Calculated properties

According to DFT-HSE06, tetragonal NiRh3Ag2Cu6 [I4mm] (remark: doubtful: it includes the strain energy of another functional's geometry) has a ΔH_mix relative to Rh2AgCu3 (P4/mmm) and Ni2AgCu3 (P4/mmm) of -40.80 meV atom⁻¹.